* CrAl (P4/nmm, No. 129), (100) face, thickness t = 11.9 Å: LDA (remark: doubtful: it includes the strain energy of another functional's geometry) surface formation energy 2.86 J/m2
* Pt4Ag (R-3m, No. 166), (10-11) face, thickness t = 7.2 Å: r2SCAN surface formation energy 1.80 J/m2
* LiMoOsAl (F-43m, No. 216), (110) face, thickness t = 4.3 Å: MS-PBEl (remark: doubtful: it includes the strain energy of another functional's geometry) surface formation energy 2.27 J/m2
* RhGa4 (P-421c, No. 114), (001) face, thickness t = 6.5 Å: HSE12 (remark: doubtful: it includes the strain energy of another functional's geometry) surface formation energy 1.17 J/m2
* Pb3Sn2S2Te3 (Cm, No. 8), (010) face, thickness t = 8.7 Å: PET-OMAD-S (machine-learned potential) surface formation energy 0.29 J/m2
* Sc3O (R-3c), (10-10) surface, 6.4 Å film: MACE-MPA-0 (machine-learned potential) surface formation energy 1.32 J/m2
* GaBiO4 (Cmmm, No. 65), (100) face, thickness t = 9.9 Å: PBEsol+D3(BJ) (remark: doubtful: it includes the strain energy of another functional's geometry) surface formation energy 1.79 J/m2
* AuCuSeS3 (P21/m, No. 11), (001) face, thickness t = 15.3 Å: r2SCAN+rVV10 surface formation energy 0.43 J/m2
* Ti2Pd2GaBi (I-42d, No. 122), (110) face, thickness t = 8.6 Å: r2SCAN+D3(BJ) surface formation energy 1.85 J/m2
* V8AlGe2 (C2/m, No. 12), (001) face, thickness t = 11.2 Å: CHGNet 0.3.0 (machine-learned potential) surface formation energy 1.93 J/m2
* MgScPd4Sn2 (R-3m), (11-20) surface, 4.6 Å film: r2SCAN+SOC (remark: doubtful: it includes the strain energy of another functional's geometry) surface formation energy 1.04 J/m2
* GdScSi (I4/mmm, No. 139), (100) face, thickness t = 4.2 Å: SevenNet-l3i5 (machine-learned potential) surface formation energy 0.93 J/m2